Formula, Space group, Case, Theory, Enthalpy relative to the Pmm2 structure [meV/atom]
Na2TaNbO6, P4/mmm, at 12 gigapascals, r2SCAN meta-GGA, 2.14